First-principles data

We ran r2SCAN on the Mg-Au compound Mg₃Au₈ (#12) and found that its absorption of a small sphere in water (400 to 700 nm) is 24 μm²/μm³ and its absorption of a small sphere in water (700 to 1350 nm) is 2.5 μm²/μm³. We ran r2SCAN on the Ac-Ni-Sn compound AcNiSn₂ (#63) and found that its absorption of a small sphere in water (400 to 700 nm) is 15 μm²/μm³ and its absorption of a small sphere in water (700 to 1350 nm) is 6.8 μm²/μm³. When the Y-Mg-Fe compound YMgFe₄ (#216) is calculated with r2SCAN, the absorption of a small sphere in water (400 to 700 nm) is 19 μm²/μm³ and the absorption of a small sphere in water (700 to 1350 nm) is 5.1 μm²/μm³. When Zr2TaMo (P4mm) is calculated with r2SCAN, the absorption of a small sphere in water (400 to 700 nm) is 13 μm²/μm³ and the absorption of a small sphere in water (700 to 1350 nm) is 4.8 μm²/μm³. When the Ba-Rh-Ag compound Ba₄Rh₂Ag₅ (#10) is calculated with r2SCAN, the absorption of a small sphere in water (400 to 700 nm) is 21 μm²/μm³ and the absorption of a small sphere in water (700 to 1350 nm) is 7.5 μm²/μm³. When platinum aluminum telluride (PtAlTe₄) (#12) is calculated with r²SCAN+rVV10, the absorption of a small sphere in water (400 to 700 nm) is 17 μm²/μm³ and the absorption of a small sphere in water (700 to 1350 nm) is 4.2 μm²/μm³. When the Sc-Ru-Zn compound ScRuZn₄ (#216) is calculated with r2SCAN, the absorption of a small sphere in water (400 to 700 nm) is 6.8 μm²/μm³ and the absorption of a small sphere in water (700 to 1350 nm) is 2.6 μm²/μm³. When the Fe-Ni-Rh-Zn compound FeNiRhZn (#216) is calculated with r2SCAN, the absorption of a small sphere in water (400 to 700 nm) is 11 μm²/μm³ and the absorption of a small sphere in water (700 to 1350 nm) is 5.9 μm²/μm³. When the Ca-Zn compound Ca₃Zn₄ (#63) is calculated with r2SCAN, the absorption of a small sphere in water (400 to 700 nm) is 28 μm²/μm³ and the absorption of a small sphere in water (700 to 1350 nm) is 4.4 μm²/μm³. When mercury palladium iridium oxide (HgPdIr₂O₆) (#65) is calculated with r2SCAN, the absorption of a small sphere in water (400 to 700 nm) is 14 μm²/μm³ and the absorption of a small sphere in water (700 to 1350 nm) is 9.4 μm²/μm³. We ran r²SCAN+rVV10 on dicalcium nitride (Ca₂N) (#164) and found that its absorption of a small sphere in water (400 to 700 nm) is 8.5 μm²/μm³ and its absorption of a small sphere in water (700 to 1350 nm) is 19 μm²/μm³. We ran r2SCAN on barium tin germanide (Ba₂SnGe) (#11) and found that its absorption of a small sphere in water (400 to 700 nm) is 12 μm²/μm³ and its absorption of a small sphere in water (700 to 1350 nm) is 4.5 μm²/μm³.